DFT results

formula & system & method & remark & result \\
\hline
amorphous InGaZnO4 (cooled at 3 K/ps) & O atom (bonded to 1 In, 1 Ga and 2 Zn; 2.87 Å from the defect) at an O vacancy holding two H (charge +2; as one H on metal and a hydroxyl; the missing O was bonded to 3 Ga; nearest metals Ga at 1.6 Å, Ga at 2.1 Å, Ga at 2.7 Å, Ga at 2.9 Å and In at 3.4 Å) & LAK on r²SCAN geometries & such values missed their lab check; a learned potential made the glass; includes a lasting rearrangement of the glass & C_Q(¹⁷O) -2.88 MHz \\
α-cristobalite SiO₂(101) slab with single (Q3) silanols at a coverage of 4.9 nm⁻² & O atom (in C8H21HfO4; bonded to C and Hf; one of 3 alike) of reacted Hf(OEt)4 (turned into C8H21HfO4 (with H from the slab, on O)), surface concentration Γ = 0.61 nm⁻² & HSE06 ΔSCF on r²SCAN+rVV10 geometries & not checked against measurements; other products may be lower & core-level O 1s binding-energy shift (relative to O bonded to C and Hf in gaseous Hf(OEt)4) -0.48 eV \\